First-principles data

ordered In0.2Ga0.8As(100) surface (Imm2) (8.3 Å film) was studied in PBE+D3(BJ) (remark: doubtful: it includes the strain energy of another functional's geometry), where its surface energy γ equals 0.75 J/m².
Within GGA-PBEsol, B substituting for C in a sheet of C (1 in 32) is found to have a cell length a of 2.474 Å, a distance between the outermost atomic planes of 0.000 Å, an average of the 3 shortest interatomic distances from the doping site of 1.492 Å and an areal strain based on area per atom of 1.030 %.
Within PBE+D3(BJ), an isolated sheet of S1 Se1 W1 (P-3m1) (3 layers) (remark: doubtful) is found to have a CBM depth below vacuum of 4.28 eV.
Within GGA-PBE, ordered Ge0.25Si0.75C (Cm) is found to have an electronic DOS in a window of about ±0.2 eV centered on the Fermi energy of 0.159 states/eV per atom.
Within GGA-PBE, a slab model of the (110) surface of CoAl (cobalt aluminide) (about 8 Å thick, with Pt for the outermost Al) is found to have a workfunction of 4.88 eV.
A substitutional Cu impurity at the Ag site in AgInTe2 (silver indium telluride) (R3m) (1 in 7) was studied in GGA-PBE, where its cell length a equals 4.631 Å, its length of lattice vector c equals 22.34 Å, its average of the 4 shortest interatomic distances from the doping site equals 2.606 Å and its lattice volume change on a per-atom basis equals -1.827 %.
Cl1 Cs1 O3(100) surface (Pmn2_1) (13.1 Å film) was studied in GGA-PBE, where its CBM depth below vacuum equals 1.07 eV.
Cs2 Mn1 Te2 (C2/c) was studied in r2SCAN+rVV10, where its highest spin magnetic moment among all atomic sites equals 4.350 μB.